Al₅N₃Sb₂ [I4/mmm] | r2SCAN (remark: doubtful) | average DOS within approximately ±0.2 eV of the Fermi level 0.330 states/eV per atom
TaFe4Au [F-43m] | HSE06 (remark: doubtful) | Hill shear modulus 71.57 GPa | Hill-averaged Young's modulus 187.8 GPa | elastic tensor component C11 241.5 GPa | elastic tensor component C12 129.4 GPa | elastic tensor component C44 84.29 GPa | Poisson's ratio (Voigt–Reuss–Hill average) 0.312
lead zinc tungstate (Pb₂ZnWO₆) [Fm-3m] | CHGNet 0.3.0 (machine-learned potential) (remark: without LO-TO splitting) | highest Γ-point phonon frequency 811 cm⁻¹
Ni₃CoMgO₈ [R-3m], ε_biax = +1.5% in the (11-20) plane | HSE06 (remark: doubtful: the cells may differ in a second way, such as a distortion that only some of them made, so their differences needn't come from the stated change) | average DOS within approximately ±0.4 eV of the Fermi level 0.381 states/eV per atom | strain energy 2.594 meV atom⁻¹
Al₃AuIn₃Ge₂ [P-62m], ε_biax = -1.2% in the (10-10) plane | r2SCAN | lattice parameter c 4.209 Å | theoretical density 7.148 g/cm³ | mean NN distance 2.732 Å | smallest first-neighbour distance of indium 2.834 Å | d_max from In to its first coordination shell 3.731 Å | perpendicular strain ε_⊥ along the (10-10) normal 1.583 %
Pt2Al [Pnma] | HSE06 | calculated band gap 0.00 eV
uranium diantimonide (USb₂) [P4/nmm] | WC | net magnetic moment μ 0.00 μ_B/atom
Al₅Ti₄Ir [P4/mmm] | PBEsol | K_0 134 GPa